Calculated properties

According to DFT-LDA, In2SSe2 (space group I41md) has a hole mass (harmonic mean over directions) of 0.375 m_e.
At the DFT (r2SCAN) level, Ra2LaPO6 (space group Fm-3m) (remark: doubtful) shows a hole mass (harmonic mean over directions) of 2.141 m_e.
At the DFT (PBEsol) level, AlGa4TlP6 (space group P3m1) shows a hole mass (harmonic mean over directions) of 0.253 m_e, a shear modulus (Hill average) of 45.23 GPa, a Young's modulus (Hill average) of 113.9 GPa, an elastic constant C11 of 146.0 GPa and an elastic constant C12 of 47.37 GPa.
According to r2SCAN+D3(BJ)-ATM, La3O4I (space group P4/mmm) (remark: doubtful) has a hole mass (harmonic mean over directions) of 2.115 m_e.